At the r²SCAN level, tetragonal Zn3MnZr4 (space group P4/mmm, No. 123) shows a Vzz(Mn) of -1.32 ×10²¹ V/m², a η of the EFG at Mn of 0.00, a Mn quadrupolar coupling magnitude of 10.6 MHz and a highest Mn NQR frequency of 3.17 MHz.
According to r²SCAN, Ti4MoRu3 (space group P4/mmm) has a Vzz(Mo) of 3.50 ×10²¹ V/m², a η of the EFG at Mo of 0.00, a Mo quadrupolar coupling magnitude of 1.86 MHz and a highest Mo NQR frequency of 0.558 MHz.
At the r²SCAN level, η-Ni3Mo3C shows a Vzz(Mo) of 8.58 ×10²¹ V/m², a η of the EFG at Mo of 0.90, a Mo quadrupolar coupling magnitude of 4.56 MHz, a highest Mo NQR frequency of 1.23 MHz, a Vzz(C) of -0.08 ×10²¹ V/m² and a η of the EFG at C of 0.00.
At the r²SCAN+U+rVV10 level, monoclinic Mn2Ag3Br8 (space group C2/m, No. 12) shows a Vzz(Mn) of -2.20 ×10²¹ V/m², a η of the EFG at Mn of 0.22, a Mn quadrupolar coupling magnitude of 17.5 MHz and a highest Mn NQR frequency of 5.21 MHz.
According to r²SCAN, hexagonal ZnRhNb (space group P63/mmc, No. 194) has a Vzz(Nb) of 4.10 ×10²¹ V/m², a η of the EFG at Nb of 0.00, a Nb quadrupolar coupling magnitude of 31.7 MHz, a highest Nb NQR frequency of 5.29 MHz, a Vzz(Rh) of 2.41 ×10²¹ V/m² and a η of the EFG at Rh of 0.00.
According to r²SCAN+rVV10, monoclinic Sb3O2S2 (space group C2/m, No. 12) has a Vzz(O) of -7.77 ×10²¹ V/m², a η of the EFG at O of 0.18, an O quadrupolar coupling magnitude of 4.81 MHz, a highest O NQR frequency of 1.43 MHz, a Vzz(S) of 6.09 ×10²¹ V/m² and a η of the EFG at S of 0.89.
At the r²SCAN+rVV10 level, orthorhombic AlLa3C3 (space group Pmma, No. 51) shows a Vzz(Al) of -4.02 ×10²¹ V/m², a η of the EFG at Al of 0.03, an Al quadrupolar coupling magnitude of 14.2 MHz and a highest Al NQR frequency of 4.27 MHz.
At the r²SCAN level, orthorhombic PaCdLiS4 (space group Imma, No. 74) shows a Vzz(Li) of -0.063 ×10²¹ V/m², a η of the EFG at Li of 0.18, a Li quadrupolar coupling magnitude of 0.061 MHz, a highest Li NQR frequency of 0.031 MHz, a Vzz(Cd) of 7.19 ×10²¹ V/m² and a η of the EFG at Cd of 0.04.
At the r²SCAN level, Zr2InSb3 (space group P-4m2) shows a Vzz(Zr) of 1.48 ×10²¹ V/m², a η of the EFG at Zr of 0.35, a Zr quadrupolar coupling magnitude of 6.31 MHz, a highest Zr NQR frequency of 1.85 MHz, a Vzz(In) of -15.8 ×10²¹ V/m² and a η of the EFG at In of 0.00.
At the r²SCAN+rVV10 level, monoclinic TlLi2Na3I6 (space group C2/m, No. 12) shows a Vzz(Li) of 0.006 ×10²¹ V/m², a η of the EFG at Li of 0.96, a Li quadrupolar coupling magnitude of 0.0057 MHz, a highest Li NQR frequency of 0.0032 MHz, a Vzz(Tl) of -2.60 ×10²¹ V/m² and a η of the EFG at Tl of 0.36.
According to r²SCAN, Zr4Fe7Si6 (space group Im-3m) has a Vzz(Zr) of 13.2 ×10²¹ V/m², a η of the EFG at Zr of 0.03, a Zr quadrupolar coupling magnitude of 56.2 MHz, a highest Zr NQR frequency of 16.8 MHz, a Vzz(Si) of 3.00 ×10²¹ V/m² and a η of the EFG at Si of 0.19.
According to r²SCAN, orthorhombic Ac2LuSbO7 (space group Imma, No. 74) has a Vzz(Lu) of -17.9 ×10²¹ V/m², a η of the EFG at Lu of 0.82, a Lu quadrupolar coupling magnitude of 1507 MHz, a highest Lu NQR frequency of 300 MHz, a Vzz(Sb) of 12.6 ×10²¹ V/m² and a η of the EFG at Sb of 0.21.